First-principles data

Within HSE06-D3//r2SCAN+rVV10, XeF2 adsorbed on Ge(100)-(2×1), with one Cl on each dimer atom (coverage 0.78 per nm², reacted: split into Xe (unbound) and 2 × F (on Ge), 2 Xe-F bonds opened) (remark: not checked against measurements; other products may be lower) is found to have an E_ads for reactive adsorption from the gas phase (negative if exothermic) of -5.08 eV. V at an Ru site in a-Ru50Ta50 (mean over sites) was studied in r2SCAN (remark: this method missed its lab check; a learned potential made the glass; only 1 site gave a value; sites were chosen for an easy hop of the host's atom), where its vacancy-mechanism activation energy referenced to Ru self-diffusion, ΔE_m − E_b with E_b positive for attraction equals 0.02 eV. Within r2SCAN+rVV10, SiH2(NEt2)2 adsorbed on fluorinated α-Al2O3(0001), with 15.3 bridging F per nm² (coverage 0.73 per nm², intact) is found to have a minimum nonbonded H(ads)···Al(surf) distance of 3.08 Å. Within r2SCAN+rVV10, N in place of O at the 180° domain wall on (11-20) in R3c LiNbO3 (the Y wall, charge -1, defect at (0.625, 0.875, 0.25) of the non-polar parent's rhombohedral cell, one defect per 82 Å² of wall) (remark: not checked against measurements; uncorrected for its images' field, which can attract the wall) is found to have an easier-direction activation barrier for a domain-wall step across the defect of 0.137 eV, a harder-direction activation barrier for a domain-wall step across the defect of 0.249 eV, an overall energy barrier for the domain wall to pass the defect, easier direction of 0.221 eV and a highest overall energy barrier for domain-wall motion past the defect in the harder direction of 0.254 eV. Within one-shot HSE06 on r2SCAN+rVV10 orbitals and geometries, a slab model of the orthorhombic Pca21 HfO2 (111) surface (free-standing, 5 cation layers) (polar axis c, with 1 H2O taken up on each face and 1 × (H⁺ taken off on the positive face and H⁺ added on the negative face) per 45 Å² cell) (remark: this method missed its lab check; sensitive to the arrangement of H; the k-mesh can miss a band edge) is found to have a bulk-based ionization potential (IP) of the positive polar face of 7.78 eV and an ionization energy from the bulk VBM at the negative polar surface of 7.13 eV. Within r2SCAN+rVV10//rev-vdW-DF2, Ni4N in Pm-3m (remark: only collinear orders in a small cell were searched) is found to have a total magnetic moment per formula unit of 2.13 μ_B and a largest site-resolved magnetic moment of 0.96 μ_B. Tetrakis(ethylmethylamido)hafnium adsorbed on a full inhibitor layer of acetic acid (bound by AcOH + NH2* → C2H3O2* + NH3; 4.3 per nm²) on a-Si3N4 with an areal density of 4.3 per nm² for NH2 and 4.3 per nm² for NH (1.16 nm² cell, gas at 10 Pa) was studied in transition-state theory on optB88-vdW//r2SCAN+rVV10 (remark: not checked against measurements; crowded by its periodic images; one patch of a glass that a learned potential made; the slab has a lower form; with estimated vibrations), where its base-10 logarithm of the equilibrium fractional coverage of the intact adsorbate at 250 °C, without reactions equals -5.0. Within optB88-vdW//rev-vdW-DF2, the loss of one H atom from adsorbed NH2 to the Co/Si-terminated CoSi(100) surface, leaving NH* and H* (remark: not checked against measurements) is found to have a reaction energy with each species adsorbed separately of 0.57 eV. an O vacancy near an interface of the HfO2/SiO2/Si(001) stack (2.6 Å into the amorphous SiO2 from interface 3, the second interface of SiO2 with HfO2, at a site bonded to 1 Hf + 1 Si) was studied in r2SCAN (remark: one site in one model; the same calculation in HSE06 missed its lab check), where its energy of the +2/0 charge transition level above the valence-band maximum of silicon equals 0.07 eV. tetragonal Ca5Pt3 in #140 (r2SCAN structure) was studied in HSE06 + Boltzmann transport with a constant mean free path (remark: not checked against measurements), where its Δρ_⊥/ρ_0 (orbital, averaged over three axes, Bλ = 100 T·nm) equals 2.9 %, its Δρ_⊥/ρ_0 (orbital, averaged over three axes, Bλ = 1000 T·nm) equals 91 %, its relative resistivity change from orbital motion in a longitudinal magnetic field, averaged over three axes at Bℓ = 100 T nm equals 1.2 % and its relative resistivity change from orbital motion in a longitudinal magnetic field, averaged over three axes at Bℓ = 1000 T nm equals 24 %. cubic Rh (rhodium metal) in #225 (in tension along [210], other stresses relaxed) was studied in r2SCAN, where its true stress in tension at 1% strain equals 3.76 GPa, its true stress in tension at 2.5% strain equals 8.85 GPa, its true stress in tension at 5% strain equals 15.8 GPa, its true stress in tension at 7.5% strain equals 20.3 GPa, its true stress in tension at 8.8% strain equals 21.3 GPa and its true stress in tension at 10% strain equals 21.7 GPa. Within ωB97X-D3(BJ), gaseous Mo(CO)2(N2) (name: dicarbonyl(dinitrogen)molybdenum) is found to have a center-to-ligand Mo-C separation of 1.897 Å, a center-to-ligand Mo-N separation of 1.991 Å, a C–Mo–C angle of 85 °, a smallest C–Mo–N bond angle of 90 ° and a largest C–Mo–N bond angle of 91 °. H2O2 + SiH3(GeH3) → H2O + SiH3(OGeH3) (in water) (undissociated molecules at 1 mol/L in pure water, no explicit solvent) was studied in r2SCAN-D4/SMD//B3LYP-D4 (remark: checked against only a few measurements), where its Gibbs free energy of reaction at 25 °C equals -416.5 kJ mol⁻¹. Within r2SCAN, an O atom (bonded to 1 In, 1 Ga and 2 Zn; to 1 In, 1 Ga and 1 Zn without the defect; 3.30 Å from the defect) at interstitial H (charge +1; as a hydroxyl; nearest metals Zn at 2.5 Å, Ga at 2.5 Å, In at 2.6 Å, Ga at 2.7 Å and In at 2.8 Å) in amorphous In-Ga-Zn-O (In:Ga:Zn = 2:1:1) (remark: not checked against measurements; a learned potential made the glass; without the cell's charged background, about 0.2 eV higher per unit of positive charge; with the core hole its sign may differ) is found to have an initial-state O 1s binding energy relative to the average for oxygen in the defect-free film of 0.09 eV and an initial-state oxygen 1s core-electron binding energy minus that of the same atom without the defect of 0.21 eV. Within scalar-relativistic PBE0, an isolated pair of neutral C and Cl atoms (lowest electronic state found, relative to the separate atoms) (remark: not checked against measurements) is found to have an interaction energy ΔE_int at 0.35 Å of 733.4 eV, an interaction energy ΔE_int at 0.4 Å of 522.8 eV, an interaction energy ΔE_int at 0.45 Å of 384.5 eV, an interaction energy ΔE_int at 0.5 Å of 291.5 eV, an interaction energy ΔE_int at 0.6 Å of 180.2 eV and an interaction energy ΔE_int at 0.7 Å of 114.1 eV. Within PBEsol ΔSCF on r2SCAN+rVV10 geometries, a surface O atom (bonded to H and Si, and to Mo of the adsorbate; donating an H bond to O; level with the adsorbate-free surface's top heavy atom) beside intact adsorbed MoO2Cl2 on (OH + H)/Si(100)-(2×1) (one pair per dimer, all OH on one side of the row) (coverage 0.85 per nm²) (remark: its lab check passed, but had no case like this; at best metastable, as a reacted form is lower) is found to have an O 1s binding energy (referenced to the vacuum level of the adsorbate-free surface, calibrated to one measured line) of 537.21 eV. a pair of neutral H and Ge atoms in vacuum (lowest electronic state found, relative to the separate atoms) was studied in scalar-relativistic LDA (remark: not checked against measurements), where its interaction energy ΔE_int at 0.25 Å equals 421.6 eV, its interaction energy ΔE_int at 0.3 Å equals 273.2 eV, its interaction energy ΔE_int at 0.35 Å equals 185.5 eV, its interaction energy ΔE_int at 0.4 Å equals 131.3 eV, its interaction energy ΔE_int at 0.45 Å equals 96.20 eV and its interaction energy ΔE_int at 0.5 Å equals 72.30 eV. Within r2SCAN, an In vacancy in bixbyite indium(III) oxide (on the In site with 6 O neighbours at a mean 2.19 Å, net spin 0 μB at charge -1 and 1 μB at charge -2, in a metastable form at charge -1) (remark: one charge is never the lowest (negative U); a lower electronic state was found; less sure for a partly filled level) is found to have an offset ΔQ of the potential energy curve minima for charge states -1 and -2 of 1.25 amu^½ Å and a largest atom displacement on changing charge state, -1/-2 of 0.06 Å. Within ωB97M-V//ωB97X-D3(BJ), the gas-phase ion-pair formation e⁻ + Si(nBu)F3 → SiF3⁻ + nBu⁺ (rearranged) + e⁻ (remark: not checked against measurements) is found to have a minimum energy thermochemically required for the reaction at 0 K of 8.69 eV. the Si-terminated NiSi2(111) slab with Sb substituted at one Si site 3.0 Å below the surface was studied in rev-vdW-DF2 (remark: this method missed its lab check on pure metals), where its substitution energy of Sb for Si (Sb referenced to gas-phase SbH3 minus 3/2 H2, Si to solid Si) equals 0.27 eV and its seg. energy (ref. like site at depth 4.6 Å, negative favors this site) equals -0.02 eV. Within PBE0-D3(BJ)//ωB97X-D3(BJ), the encounter complex of Ru(CH2CHCHCH2)(CO)2 and NH3 en route to the oxidative-addition product RuH(CH2CHCHCH2)(NH2)(CO)2 in the gas phase (singlet) (remark: not checked against measurements) is found to have a H(298 K) − ΣH(free reactants, 298 K) of -100.0 kJ mol⁻¹. gaseous Pt(O2CH)2 (name: bis(formato)platinum) was studied in ωB97M-V without VV10//ωB97X-D3(BJ) (remark: not checked against measurements), where its mean static electronic polarisability equals 9.99 Å³. Interstitial H in cubic Sc2O3 in Ia-3 (charge +1, C1 symmetry, local vibrational mode: the highest of 3, mainly a stretch of O-H) was studied in HSE06 at r2SCAN's lattice (remark: rough, as the stretch pulls hard on its neighbours), where its harmonic frequency equals 3166 1/cm. Within RPBE//rev-vdW-DF2, the reaction SiCl3I* → SiCl2I* + Cl* on Si-terminated TaSi2(10-12) (remark: not checked against measurements) is found to have a reaction energy with each species adsorbed separately of -0.76 eV. F loss from SiFI3⁺ to give SiI3⁺ in the gas phase was studied in ωB97M-V//ωB97X-D3(BJ) (remark: not checked against measurements), where its reaction energy for dissociation at 0 K equals 3.96 eV. SiClI2 adsorbate on CoSi2(111), Si-terminated was studied in rev-vdW-DF2, where its adsorbate net charge from Bader charge analysis equals -0.12 e, its adsorption-induced work function change at a coverage of one adsorbate per 1.12 nm² equals 0.09 eV and its highest adsorbate normal-mode frequency (harmonic approximation) equals 462 1/cm. Within PBEsol, interstitial Mn in monoclinic HfZrO4 (HZO) in #7 (an ordered alloy, in the lowest form on its migration path) (remark: a rival form or path lies close; not checked against measurements) is found to have an Ω_rel for q = +3 with E_F at the valence-band maximum of 13.0 Å³ and a relaxation volume at charge +3, Fermi level at the bottom of the conduction band of 19.8 Å³. Within r2SCAN-D4/SMD//B3LYP-D4, Si-Cl cleavage by H2O(l) in SiCl3-Cl (3 further explicit waters, in pure water, associative path) (remark: this method missed its lab check) is found to have a product-complex free energy at 25 °C, referenced to the free reactants of -43.7 kJ mol⁻¹. Within ωB97X-D3(BJ), gaseous Ru(PF3)4⁻ (doublet, anion of: tetrakis(trifluorophosphine)ruthenium) is found to have a shortest center-to-ligand Ru-P distance of 2.129 Å, a max. central atom-ligand distance d(Ru-P) of 2.172 Å, a smallest angle subtended at ruthenium by two bonded phosphorus atoms of 96 ° and a largest angle subtended at Ru by two P atoms of 119 °. Within HSE06, vanadium on the Si site in sinoite (disilicon dinitride oxide) (remark: this method missed its lab check) is found to have a most positive stable charge state of 1 e. Within LAK on r2SCAN geometries, InP (F-43m) with Be replacing 3.7% of the In atoms (7.3×10²⁰ cm⁻³) (periodic array of neutral dopants, at the undoped r2SCAN+rVV10 lattice, no spin-orbit coupling) (remark: not checked against measurements) is found to have a cell volume times rms matrix element of the dopant potential between valence states separated by 0.62 Å⁻¹ and lying 0.28 eV from the band edge of 5 eV Å³. Within r2SCAN, a complex of interstitial H and Be on the Ga site in wurtzite gallium nitride (charge 0, C3v symmetry, atom: the defect's Be, with 3 N and 1 H as neighbours) is found to have a highest local vibrational mode (LVM) frequency with only this atom allowed to move of 660 1/cm, a middle principal Einstein frequency of the atom with the rest of the lattice held fixed of 653 1/cm and a single-atom vibrational frequency in the softest direction with all other atoms frozen of 523 1/cm.